First-principles data

formula	space group	case	theory	remark	result
(001) intermetallic TaPd3 surface	P21/m	9.0 Å film	TM	-	density of states within about 0.2 eV of the Fermi level 0.721 states/eV per atom
layered perovskite Sr2RuO4	-	-	r2SCAN	-	density of states within about 0.2 eV of the Fermi level 0.498 states/eV per atom
Fe4PdNi5	Pmmm	(110) surface, 4.1 Å film	r2SCAN	-	density of states within about 0.2 eV of the Fermi level 0.826 states/eV per atom; spin polarisation near the Fermi level -69.14 %; largest spin moment on one atom 3.165 μB
Pd2Au2Ag3	C2/m	(110) surface, 7.3 Å film	r2SCAN	-	density of states within about 0.2 eV of the Fermi level 0.331 states/eV per atom
(101) intermetallic YNi2Cu4 surface	I4/mmm	3.8 Å film	HSE12s+SOC	-	density of states within about 0.2 eV of the Fermi level 0.319 states/eV per atom
Y5SiSe4	I4/m	(100) surface, 4.5 Å film	LDA	-	density of states within about 0.2 eV of the Fermi level 0.536 states/eV per atom
(11-20) intermetallic Co4ZnGa3 surface	R-3m	10.0 Å film	r2SCAN	doubtful: the cells may be in different spin or electronic states, so their differences needn't come from the stated change	density of states within about 0.2 eV of the Fermi level 0.646 states/eV per atom
intermetallic Nb4W3Mo4	-	thin film exposing the (110) face, about 9 Å thick (on the ordered crystal's own axes)	HSE06	-	density of states within about 0.2 eV of the Fermi level 0.571 states/eV per atom
BaIrO3 (barium iridium oxide)	P63mc	-	r2SCAN+D3(BJ)	-	density of states within about 0.2 eV of the Fermi level 0.473 states/eV per atom
hcp Ba	P63/mmc	(10-10) surface, 7.5 Å film	LDA	-	density of states within about 0.2 eV of the Fermi level 2.219 states/eV per atom
Ba2AuSe	Pmmn	-	LDA	-	density of states within about 0.2 eV of the Fermi level 0.451 states/eV per atom
intermetallic PtPd3Ag2	-	thin film exposing the (001) face, about 8 Å thick (on the ordered crystal's own axes)	r2SCAN	-	density of states within about 0.2 eV of the Fermi level 1.009 states/eV per atom
intermetallic V2MoAu	P4/mmm	-	PBEsol	-	density of states within about 0.2 eV of the Fermi level 1.106 states/eV per atom; mean Fermi velocity 2.711 10⁵ m/s; shear modulus (Hill average) 71.56 GPa; Young's modulus (Hill average) 193.2 GPa; elastic constant C11 313.9 GPa; elastic constant C12 178.4 GPa
Zr2Ni2Ag	P4/mbm	(101) surface, 8.9 Å film	r2SCAN	-	density of states within about 0.2 eV of the Fermi level 0.835 states/eV per atom
HfNb2Ge	-	(001) film, about 8 Å thick (on the ordered crystal's own axes), with Ta for the outermost Nb	HSE12s	-	density of states within about 0.2 eV of the Fermi level 0.728 states/eV per atom
(001) intermetallic CrIr2 surface	Cmcm	4.2 Å film	HSE12	-	density of states within about 0.2 eV of the Fermi level 0.683 states/eV per atom
Co2Ni3As2	-	(010) film, about 11 Å thick (on the ordered crystal's own axes), with Fe for the outermost Co	PBEsol	-	density of states within about 0.2 eV of the Fermi level 0.820 states/eV per atom; spin polarisation near the Fermi level -12.92 %; largest spin moment on one atom 2.471 μB
Ta4SnC2As	P-6m2	-	PBEsol	-	density of states within about 0.2 eV of the Fermi level 0.404 states/eV per atom; shear modulus (Hill average) 97.37 GPa; Young's modulus (Hill average) 251.8 GPa; elastic constant C11 305.2 GPa; elastic constant C12 102.4 GPa; elastic constant C13 180.3 GPa
IrB	Pnma	(001) surface, 8.1 Å film	LDA	-	density of states within about 0.2 eV of the Fermi level 0.369 states/eV per atom
(0001) intermetallic AgCu8 surface	R-3	12.5 Å film	HSE06	doubtful	density of states within about 0.2 eV of the Fermi level 0.281 states/eV per atom
intermetallic MgHfBi	-	thin film exposing the (100) face, about 11 Å thick ({110} on the underlying tetragonal axes), with Hg for the outermost Mg	HISS	-	density of states within about 0.2 eV of the Fermi level 0.280 states/eV per atom
Sc2Ni6Si (scandium nickel silicide)	-	thin film exposing the (0001) face, about 11 Å thick (on the ordered crystal's own axes)	HSE06	-	density of states within about 0.2 eV of the Fermi level 0.209 states/eV per atom
(11-20) Y3PS2 surface	P-3m1	5.8 Å film	r2SCAN	-	density of states within about 0.2 eV of the Fermi level 0.348 states/eV per atom
(10-10) intermetallic NbFe3Ga2 surface	P-3m1	10.7 Å film	PBEsol	-	density of states within about 0.2 eV of the Fermi level 0.751 states/eV per atom; spin polarisation near the Fermi level -40.39 %; largest spin moment on one atom 2.218 μB